Computed values

[hybrid DFT (HSE06)] MgO in Fm-3m, Na on Mg's site, in its lowest form at each charge (remark: not checked against measurements): change in formation energy at a hydrostatic volume change of -1.5% (charge -1, Fermi level at the valence band top) = 87 meV, change in formation energy at a hydrostatic volume change of +1.5% (charge -1, Fermi level at the valence band top) = -87 meV, change in formation energy at -2% biaxial strain in the (001) plane in the most favourable orientation (charge -1, Fermi level at the valence band top) = 111 meV, change in formation energy at +2% biaxial strain in the (001) plane in the most favourable orientation (charge -1, Fermi level at the valence band top) = -182 meV, change in formation energy at -1% strain under uniaxial stress along [110] in the most favourable orientation (charge -1, Fermi level at the valence band top) = 5 meV, change in formation energy at +1% strain under uniaxial stress along [110] in the most favourable orientation (charge -1, Fermi level at the valence band top) = -84 meV
[DFT (r2SCAN)] HfO2 (hafnia) in Pca2_1, vacancy on the O sublattice next to a substitutional Mg impurity at the Hf site, in its lowest form at each charge (remark: the supercell may bias an open shell's anisotropy; not checked against measurements): slope of the formation energy with tensile biaxial strain in the (001) plane (charge -1, Fermi level at the valence band top) = 36 meV/%, slope of the formation energy with tensile strain under uniaxial stress along [100] (charge -1, Fermi level at the valence band top) = 41 meV/%
[DFT (r2SCAN)] Ru (ruthenium) in P6_3/mmc, free-standing (10-10) slab, 0.7 nm thick,, 6 atomic layers, both faces Ru-terminated and cut 0.78 Å above the next layer, with 8.7 Cl atoms/nm² adsorbed in an ordered layer on the top face, 300 K, current along [1-210] (remark: not checked against measurements; magnetic here, unlike the bulk, perhaps spuriously; functionals differ widely on its moments; the adsorbed atoms are so close that they probably repel and overlap): ballistic conductance per width = 12.3 G₀/nm, ballistic conductance per cross-sectional area = 1.35 ×10¹⁵ S/m², ratio to the bulk's ballistic conductance per area = 0.928, ratio to the bulk's conductivity (at the same constant relaxation time) = 0.616, share of the ballistic conductance in the majority spin channel = 47 %, ratio to the clean film's ballistic conductance (along the same crystal direction) = 0.833
[B2GP-PLYP-D3(BJ)//ωB97X-D3(BJ)] gaseous MoO2(NMe2)2, name: bis(dimethylamido)dioxomolybdenum (remark: not checked against measurements): adiabatic electron affinity = 0.68 eV, anion vertical detachment energy = 1.35 eV
[harmonic transition-state theory on optB88-vdW//rev-vdW-DF2] HI* + Cl* → HCl* + I* on Cu(111) (remark: the same calculation in rev-vdW-DF2 missed its lab check on barriers; no saddle, as the path falls straight to the products): log10 of the forward rate constant in s⁻¹ (200 °C, per site at unit coverages) = 12.8, log10 of the forward rate constant in s⁻¹ (300 °C, per site at unit coverages) = 12.6, log10 of the forward rate constant in s⁻¹ (400 °C, per site at unit coverages) = 12.4, log10 of the backward rate constant in s⁻¹ (300 °C, per site at unit coverages) = 8.0
[optB88-vdW//r²SCAN+rVV10] amorphous SiO2 with 4.1×10¹⁴ OH/cm², tetrakis(tert-butoxo)hafnium adsorbed on a full inhibitor layer of bis(dimethylamino)dimethylsilane (bound by SiMe2(NMe2)2 + H* → SiC4H12N* + C2H7N; 2.1 per nm²), less one molecule per cell,, 1.45 nm² cell (remark: not checked against measurements; crowded by its periodic images; one patch of a glass that a learned potential made; the reference layer relaxed to a lower form; the slab has a lower form): molecular adsorption energy (negative if bound) = -1.53 eV
[DFT (r2SCAN)] IrO2 (iridium oxide) in P4_2/mnm, rutile-type structure, in tension along [100], other stresses relaxed (remark: run without spin, though a magnetic state lies lower at the highest stress): distance between the Ir-O neighbours that the load stretches most (at 27.5% tensile strain) = 2.126 Å, distance between the Ir-O neighbours that the load stretches most (at 30% tensile strain) = 2.162 Å, distance between the Ir-O neighbours that the load stretches most (at 32.5% tensile strain) = 2.207 Å, distance between the Ir-O neighbours that the load stretches most (at 35% tensile strain) = 2.250 Å, distance between the Ir-O neighbours that the load stretches most (at 37.5% tensile strain) = 2.306 Å
[RPBE on rescaled r²SCAN geometries] TiSi2 (titanium disilicide) in Cmcm, freestanding 0.55-nm-diameter nanowire oriented along the [100] direction, 6 atoms per repeat, as Ti2Si4, 300 K, current along the wire (remark: not checked against measurements; very sensitive to the Fermi level): ballistic conductance = 1.87 G₀, ballistic conductance per cross-sectional area = 0.588 ×10¹⁵ S/m², ratio to the bulk's ballistic conductance per area = 1.65, ratio to the bulk's conductivity (at the same constant relaxation time) = 1.44, share of the ballistic conductance in the majority spin channel = 36 %
[LAK on r²SCAN geometries] a-In–Ga–Zn–O with cation ratio In:Ga:Zn = 1:1:2, Zn atom (bonded to 4 O; 2.48 Å from the defect) at interstitial H (charge -1; as a hydroxyl; nearest metals Ga at 2.3 Å, Zn at 2.4 Å, Zn at 2.5 Å, Zn at 2.5 Å and In at 3.1 Å) (remark: such values missed their lab check; a learned potential made the glass; it may ionize in a larger cell; metals trap two of the electrons, and in HSE06 such forms are almost never as stable as charge +1): quadrupole coupling C_Q of ⁶⁷Zn = -25.1 MHz
[HSE06 on r²SCAN geometries] reduced-density amorphous InGaZnO4 (ρ = 4.75 g cm⁻³), In atom (with a share of the trapped electrons; neighbours O at 2.15, 2.19 and 2.33 Å; nearest metal In at 2.87 Å; 2.96 Å from the defect) at an O vacancy holding one H (charge -1; as H on metal; the missing O was bonded to 2 In, 1 Ga and 1 Zn; nearest metals Ga at 1.7 Å, Zn at 2.6 Å, In at 2.6 Å, In at 3.0 Å and Zn at 3.4 Å) (remark: such values missed their lab check, which had only other elements; a learned potential made the glass; it may ionize in a larger cell; metals trap two of the electrons, and in HSE06 such forms are almost never as stable as charge +1; includes a lasting rearrangement of the glass; the sign means little, as η is near 1): quadrupole coupling C_Q of ¹¹⁵In = 287 MHz, field-gradient asymmetry η = 0.96
[r²SCAN+rVV10] wurtzite AlN with Mg on 25% of the cation sites and Hf on 25% of the cation sites, stress-free, one quasi-random Al24Mg12Hf12N48 cell, single domain (remark: not checked against measurements): elastic constant C11 = 276 GPa, elastic constant C12 = 139 GPa, elastic constant C13 = 129 GPa, elastic constant C33 = 157 GPa, elastic constant C44 = 99 GPa
[hybrid DFT (HSE06)] an O vacancy near the interface of amorphous SiO2 on amorphous InGaZnO4 (model 2), 4.4 Å into the amorphous InGaZnO4 from interface 2, at a site bonded to 1 Ga + 1 In + 1 Zn (remark: one site in one model; shallow levels aren't counted; the defect moves or rebonds away from this site; a lower structure may be missing): stable charge across the gap of amorphous InGaZnO4 = 2 e